DFT results

[HSE06, with a core hole] TiNbSbO6 (Cc), element: O: maximum O 1s XPS binding-energy difference ΔBE between sites (HSE06) = 0.72 eV
[hybrid DFT (HSE06)] Li2EuSiTe4 (I-42m): calculated Eg (direct) = 1.21 eV
[DFT (r2SCAN)] AgInSnS4 (Imma): lattice thermal conductivity along the most conductive direction at 300 K (BTE, r2SCAN) = 2.45 W/m-K
[Boltzmann equation in the hybrid HSE06] CuGeAsTe (Pmn21), temperature: 300 (remark: without scattering by electrons; metallic, and in good metals electrons carry most of the heat; the lattice part leaves out scattering by electrons, so may be too high): Tr(κph)/3 at 300 K at the HSE06 level = 8.5 W/m-K, smallest principal value of the HSE06 BTE lattice thermal conductivity tensor at 300 K = 7.52 W/m-K, ratio of largest to smallest principal lattice thermal conductivity at 300 K from the phonon Boltzmann equation at the HSE06 level = 1.34
[r2SCAN+rVV10] HfZr2Se6 (P-3m1), (0001) surface: surface energy per unit area = 0.16 J m⁻²
[DFT (r2SCAN)] ordered Hf0.2Zr0.8C (I4/mmm): plasma energy ħω_p (r2SCAN) = 3.16 eV, 300 K resistivity of 8-nm-wide square nanowires calculated with the r²SCAN functional = 44.7 μΩ·cm, r2SCAN electron-phonon resistivity at 77 K in the Ziman approximation = 1.04 μΩ·cm, τ_Drude (300 K, r2SCAN) = 26.3 fs, relative temperature coefficient of the electron-phonon resistivity, d(ln ρ)/dT, at 300 K = 0.505 % per K, resistivity ratio of the least conductive to the most conductive direction at the r2SCAN level = 1.04
[DFT (r2SCAN)] YAlGeO5 (Pbam): formation enthalpy = -3.02 eV/atom
[DD-r2SCANH] LiScO2 (R-3m): calculated band gap = 6.89 eV